Simulation summary

compound & space group & case & functional & remark & result & measured \\
\hline
NaBa$_3$P & P6$_3$/mmc, no. 194 & - & DFT-r2SCAN & - & volume 55.0 Å³/atom & - \\
Te$_4$O$_9$ & R-3, no. 148 & Mn$_{\mathrm{Te}}$ (4-fold site), substituted fraction x = 1/8 & LDA+U & - & net spin moment of the cell 3 μB; largest spin moment on one atom 2.987 μB & - \\
LiLuF4 & I41/a & (001) surface, 10.5 Å film & HISS+SOC & - & computed band gap 9.87 eV & bulk LiLuF4 (scheelite, I41/a): band gap = 10.4 eV (single crystal) \\
Li$_3$Tl$_2$Br$_5$ & C2/m, no. 12 & - & PET-OMat-S (machine-learned potential) & - & lowest optical phonon at the zone centre (negative if imaginary) 24.20 cm⁻¹ & - \\
Ge$_4$Bi$_3$InTe$_{10}$ & Pm, no. 6 & V$_{\mathrm{Ge}}^{0}$ (site 3 of 4), 36 atoms per supercell & DFT-r2SCAN & doubtful: the average over energy may be far from the value at the Fermi level itself, and can even change the other way & density of states within about 0.4 eV of the Fermi level 0.270 states/eV per atom & - \\
NbMo6 & R-3 & (10-10) surface, 6.8 Å film & DFT-r2SCAN & - & density of states within about 0.2 eV of the Fermi level 0.980 states/eV per atom & - \\
ordered HfSe$_{1.5}$Te$_{0.5}$ & P3m1, no. 156 & Te$_{\mathrm{Se}}^{0}$ (site 6 of 6), 36 atoms per supercell & DFT-r2SCAN & - & density of states within about 0.4 eV of the Fermi level 0.172 states/eV per atom & - \\
V$_4$GaGeC$_2$ & P-6m2, no. 187 & (11-20)-oriented surface, 7.3 Å slab & DFT (LDA) & - & computed band gap 0.00 eV & - \\
CeMnSi & P4/nmm, no. 129 & V$_{\mathrm{Mn}}^{0}$, 24-atom cell, chemical potentials of the pure elements & DFT-PBEsol & - & defect formation energy 1.39 eV & - \\
marcasite-type NiSe$_2$ & Pnnm, no. 58 & (001)-oriented surface, 3.6 Å slab & DFT-HSE06 & doubtful: it includes the strain energy of another functional's geometry & surface energy 0.14 J/m2 & - \\
AgF$_3$ & Pnma, no. 62 & (001)-oriented surface, 8.4 Å slab & WC & - & density of states within about 0.2 eV of the Fermi level 0.370 states/eV per atom & - \\
Cu$_3$AsS$_4$ & P-43m, no. 215 & Pd$_{\mathrm{As}}$, substituted fraction x = 1/4 & DFT-PBEsol & - & substitution energy 0.09 eV & - \\
Ni$_5$Ga$_2$Si & I4/mmm, no. 139 & V$_{\mathrm{Si}}^{0}$, 32 atoms per supercell & DFT-r2SCAN & doubtful: the average over energy may be far from the value at the Fermi level itself, and can even change the other way & density of states within about 0.4 eV of the Fermi level 0.772 states/eV per atom & - \\
Ti$_2$CoGa & P4/mmm, no. 123 & (110)-oriented surface, 3.9 Å slab & DFT (LDA) & doubtful: it includes the strain energy of another functional's geometry & surface energy 1.98 J/m2 & - \\
Cs$_2$RbMnO$_4$ & Imm2, no. 44 & (100)-oriented surface, 6.3 Å slab & DFT-HSE06 & - & net moment 0.25 μB/atom & - \\
Bi$_2$Si$_3$O$_9$ & P6$_3$/m, no. 176 & Gd$_{\mathrm{Bi}}$, substituted fraction x = 1/4 & DFT-PBEsol & - & net spin moment of the cell 7 μB; largest spin moment on one atom 6.843 μB & - \\
Ti$_2$VMoC$_4$ & R3m, no. 160 & Mn$_{\mathrm{V}}$, substituted fraction x = 1/4 & r2SCAN+rVV10 & - & substitution energy 1.36 eV & - \\
MgHf2Ir3 & P4/mmm & (101) surface, 6.0 Å film & r2SCAN+SOC & - & computed band gap 0.00 eV & - \\
Ga3AlP2Sb2 & P3m1 & neutral P-on-Al antisite, 32-atom cell, from the pure elements & PET-OMat-S (machine-learned potential) & - & defect formation energy 1.49 eV & - \\
PtNi$_5$Ga$_2$ & I4/mmm, no. 139 & Pb$_{\mathrm{Ga}}$, substituted fraction x = 1/8 & DFT-PBEsol & - & lattice constant a 5.152 Å; lattice constant c 7.245 Å; mean distance from the doped site to its 12 nearest neighbours 2.657 Å; change in volume per atom 2.402 % & - \\
NiCuGa$_4$ & Fmmm, no. 69 & Au$_{\mathrm{Ni}}$, substituted fraction x = 1/4 & DFT-r2SCAN & - & substitution energy 0.71 eV & - \\
full-Heusler MnCo$_2$Si & - & Ru$_{\mathrm{Co}}$, substituted fraction x = 1/16 & DFT-PBEsol & - & density of states within about 0.4 eV of the Fermi level 0.415 states/eV per atom; spin polarisation near the Fermi level 64.32 %; net spin moment of the cell 39 μB; largest spin moment on one atom 2.953 μB & - \\
MgPt4Zn3 & I4/mmm & Sn substituting for Zn (next to 4 Mg and 8 Pt), 1 in 15 & DFT-HSE06 & - & substitution energy 0.20 eV & - \\
CsCl-type RuSi & Pm-3m & Li substituting for Ru, 1 in 16 & DFT-HSE06 & - & density of states within about 0.4 eV of the Fermi level 0.157 states/eV per atom & - \\
ScOsGe & P-62m, no. 189 & V$_{\mathrm{Os}}^{0}$, 27-atom cell, chemical potentials of the pure elements & MACE-MPA-0 (machine-learned potential) & - & defect formation energy 0.85 eV & - \\
Sr3Ga4 & Immm & (100) surface, 10.7 Å film & r2SCAN+D3(BJ)-ATM & - & surface energy 0.94 J/m2 & - \\
NaGeBiTe$_3$ & P3m1, no. 156 & - & OFR2 & - & hole mass (harmonic mean over directions) 0.472 m_e & - \\
MgNb$_2$Ir$_3$ & P4/mmm, no. 123 & (110)-oriented surface, 4.1 Å slab & DFT-HSE06 & - & computed band gap 0.00 eV & - \\
ordered W$_{0.8}$Mo$_{0.2}$ & I4/m, no. 87 & (100)-oriented surface, 10.6 Å slab & DFT-r2SCAN & - & density of states within about 0.2 eV of the Fermi level 0.652 states/eV per atom & - \\
Ba2Cu6P3 & P-62m & - & DFT-HSE06 & - & density of states within about 0.4 eV of the Fermi level 0.132 states/eV per atom & - \\
YZn$_2$Sn$_2$ & Cmcm, no. 63 & (001)-oriented surface, 8.6 Å slab & DFT (LDA) & - & density of states within about 0.2 eV of the Fermi level 0.589 states/eV per atom & - \\
FeZn & P4/mmm, no. 123 & (110)-oriented surface, 7.1 Å slab & r2SCAN+rVV10 & - & work function 4.44 eV & - \\